TaIrRhZn (I-4m2, no. 119)
functional: LDA (VWN)
calculated energy gap: 0.00 eV

BiNbO4 (C2, no. 5)
functional: HSE
calculated energy gap: 3.75 eV
experiment: BiNbO4 (phase not stated): band gap 2.6 eV

NbSnS2Se2 (P-6m2, no. 187)
functional: TPSS
calculated energy gap: 0.00 eV

BeCdZn2S4 (R3m, no. 160)
functional: MS-PBEl
calculated energy gap: 2.16 eV

CaB2SiO6 (R-3, no. 148), biaxial ε∥ = +1%, (11-20) plane
functional: RS-DDH
calculated energy gap: 9.41 eV

purple plague (AuAl2)
functional: GGA-PBEsol
calculated energy gap: 0.00 eV
experiment: band gap 0 eV (a metal, no gap)

Pt3Pd6Tl2Cd (C2/m, no. 12)
functional: WC
calculated energy gap: 0.00 eV

open-framework Si (Si24) (Cmcm), +3.38% shear strain between [010] and [001]
functional: r²SCAN
calculated energy gap: 0.67 eV
experiment: unstrained Si (Si24, Cmcm): band gap 1.35 eV (quasi-direct)

CdGa2Te4 (R-3m, no. 166)
functional: TM
calculated energy gap: 0.00 eV

Cd3Hg2SSe4 (R3m, no. 160)
functional: HSE
calculated energy gap: 0.56 eV

CaCuGe (P-6m2, no. 187)
functional: HSE
calculated energy gap: 0.00 eV

BaSiP2O8 (C2/m), -3% uniaxial strain along [010]
functional: GGA-PBEsol
calculated energy gap: 5.47 eV